crystal & system & theory & remark & broken back-bond count per simulation cell \\
\hline
initially bare diamond(100), with symmetric dimers (2×1), after adsorbing 23.7 F per nm² & 1.01 nm² cell & r2SCAN+rVV10 & a rebuilt layer, which a real surface needn't reach; r2SCAN+rVV10's magnetism here may be an artefact & 18 \\